First-principles data

When acac* → CH₃CCHC(CH₃)O* + O* on the Mo(110) surface (acac: acetylacetonate) is calculated with harmonic transition-state theory on rev-vdW-DF2 (remark: this method missed its lab check on barriers), the log10 of the forward rate constant in s⁻¹ (200 °C) is 10.2, the log10 of the forward rate constant in s⁻¹ (300 °C) is 10.7, the log10 of the forward rate constant in s⁻¹ (400 °C) is 11.1 and the log10 of the backward rate constant in s⁻¹ (300 °C, per site at unit coverages) is -5.1. When the elementary step CH₃CH₂CH₂CH* + * → CH₃CH₂CH₂C* + H* on Al₃Ti(110) with Al termination is calculated with harmonic transition-state theory on optB88-vdW//rev-vdW-DF2 (remark: the same calculation in rev-vdW-DF2 missed its lab check on barriers), the log10 of the forward rate constant in s⁻¹ (200 °C) is 8.5, the log10 of the forward rate constant in s⁻¹ (300 °C) is 9.3, the log10 of the forward rate constant in s⁻¹ (400 °C) is 9.9 and the log10 of the backward rate constant in s⁻¹ (300 °C, per site at unit coverages) is 10.1. We ran harmonic transition-state theory on r2SCAN+rVV10//rev-vdW-DF2 on the step in which adsorbed CH₃OH and adsorbed Cl react to give adsorbed CH₃O and adsorbed HCl on Rh(111) (remark: the same calculation in rev-vdW-DF2 missed its lab check on barriers; only an estimate, as no saddle converged; the slab's lower magnetic state isn't used) and found that its log10 of the forward rate constant in s⁻¹ (200 °C, per site at unit coverages) is -2.8, its log10 of the forward rate constant in s⁻¹ (300 °C, per site at unit coverages) is 0.0, its log10 of the forward rate constant in s⁻¹ (400 °C, per site at unit coverages) is 2.0 and its log10 of the backward rate constant in s⁻¹ (300 °C, per site at unit coverages) is 10.5. We ran harmonic transition-state theory on RPBE//rev-vdW-DF2 on the surface reaction Ti(CH₂)(CH₃)(ad) → Ti(CH₃)(ad) + CH₂(ad) on Si-terminated TiSi₂(021) (C49 phase, axis order a < c < b) and found that its log10 of the forward rate constant in s⁻¹ (200 °C) is 4.7, its log10 of the forward rate constant in s⁻¹ (300 °C) is 6.2, its log10 of the forward rate constant in s⁻¹ (400 °C) is 7.2 and its log10 of the backward rate constant in s⁻¹ (300 °C, per site at unit coverages) is 7.7. We ran harmonic transition-state theory on r2SCAN+rVV10//rev-vdW-DF2 on the decomposition of chemisorbed or physisorbed ScBr₃ to surface-bound ScBr₂ and Br on Al/Sc-terminated Al₃Sc(111) (remark: the same calculation in rev-vdW-DF2 missed its lab check on barriers) and found that its log10 of the forward rate constant in s⁻¹ (200 °C) is 3.3, its log10 of the forward rate constant in s⁻¹ (300 °C) is 4.9, its log10 of the forward rate constant in s⁻¹ (400 °C) is 6.0, its log10 of the backward rate constant in s⁻¹ (300 °C, per site at unit coverages) is 10.6 and its log10 of the reaction probability per collision from the gas (300 °C) is 0.0. When the reaction BHF* → BH* + F* on Ir(211) is calculated with harmonic transition-state theory on r2SCAN+rVV10//rev-vdW-DF2 (remark: the same calculation in rev-vdW-DF2 missed its lab check on barriers), the log10 of the forward rate constant in s⁻¹ (200 °C) is 3.8, the log10 of the forward rate constant in s⁻¹ (300 °C) is 5.3, the log10 of the forward rate constant in s⁻¹ (400 °C) is 6.3 and the log10 of the backward rate constant in s⁻¹ (300 °C, per site at unit coverages) is 2.3. When the reaction Co(Cp)* → Co(cyclo[CCHCHCHCH])* + H* on Co/Si-terminated CoSi(100) precovered with 13.7 Si per nm² (1.17 nm² surface supercell) is calculated with harmonic transition-state theory on optB88-vdW//rev-vdW-DF2 (remark: the same calculation in rev-vdW-DF2 missed its lab check on clean surfaces' barriers; the surface itself rearranges; the layer rearranges into a higher form than its reference, and a lower one may exist), the log10 of the forward rate constant in s⁻¹ (200 °C) is -6.3, the log10 of the forward rate constant in s⁻¹ (300 °C) is -3.0 and the log10 of the forward rate constant in s⁻¹ (400 °C) is -0.7. We ran harmonic transition-state theory on optB88-vdW//rev-vdW-DF2 on *PF₃ → *PF₂ + *F on t-MoSi₂(112) (tetragonal phase, Si-terminated) (remark: the same calculation in rev-vdW-DF2 missed its lab check on barriers) and found that its log10 of the forward rate constant in s⁻¹ (200 °C) is 12.0, its log10 of the forward rate constant in s⁻¹ (300 °C) is 12.1, its log10 of the forward rate constant in s⁻¹ (400 °C) is 12.2, its log10 of the backward rate constant in s⁻¹ (300 °C, per site at unit coverages) is -1.0 and its log10 of the reaction probability per collision from the gas (300 °C) is -2.1.